Simulation summary

Task: estimate the PET-OMat-S (machine-learned potential) result for Mg2ZnSSe2 in Cmc21, no. 36.
Answer: mean atomic volume 24.5 Å³/atom

Task: estimate the PET-MAD-S 1.6+D3(BJ) (machine-learned potential) result for Cd4HgS2Se3 in R3m.
Answer: mean atomic volume 27.1 Å³/atom

Q: What does HSE06 give for Pb4S3 in C2/m, no. 12?
A: The mean atomic volume is 27.3 Å³/atom.

Task: estimate the r²SCAN result for Mg4Zn2CoNiF16 in P-1, no. 2.
Answer: mean atomic volume 11.1 Å³/atom

Q: What does PBEsol give for Fe7Co in P4/mmm, no. 123?
A: The mean atomic volume is 10.9 Å³/atom.

Q: What does MACE-MPA-0 (machine-learned potential) give for Y3CoTe in P21/m?
A: The mean atomic volume is 26.1 Å³/atom.

Task: estimate the HSE06 result for LaY2In3 in P4/mmm, no. 123.
Answer: mean atomic volume 27.9 Å³/atom

Task: estimate the r²SCAN result for Mo12SnPb3 in Fm-3, no. 202.
Answer: mean atomic volume 17.0 Å³/atom